Simulation summary

- H-covered Si(110) with one adatom bound to each topmost Si, etch step H2O2(g) → H2O (near the surface, with no covalent bond to it) + O (on the site's own Si and its neighbour Si), with the surface's Si-Si parted (the first reaction of H2O2 near the Si-Si back bond of (*Si)(*SiH)2SiF), 1.25 nm² cell: r2SCAN+rVV10 (remark: its k-points omit Γ, so the gap may be too wide) highest occupied level of the slab (before the step, relative to vacuum) -5.45 eV, lowest unoccupied level of the slab (before the step, relative to vacuum) -3.37 eV